formula	symmetry	theory	crystallographic density D_x [g cm⁻³]	average nearest-neighbor distance [Å]	a-axis lattice constant [Å]	lattice parameter b [Å]	unit-cell parameter c [Å]	average distance from the Ag site to the atoms in its nearest-neighbour shell [Å]
orthorhombic Cs2Rb2NaAg3S4	Fmm2	r²SCAN	4.601	2.943	9.096	9.124	15.86	2.983